Computed values

- ferroelectric t-BaTiO₃(001) (space group P4mm) between O-terminated IrO₂(110) electrodes in short circuit, 11 cation planes thick, ending in TiO2, rutile IrO2 strained to fit the film, abrupt single-domain model, polarity named as it started, at the interface that the polarization points away from: r²SCAN+rVV10 (remark: not checked against measurements; the film didn't stay uniform, so its phase and any polarization are only the starting ones) areal number density of film Ti to electrode Ir contacts 11.4 per nm², shortest distance from a film titanium atom to an electrode iridium atom 3.28 Å, mean contact distance d(Ti_film–Ir_electrode) 3.38 Å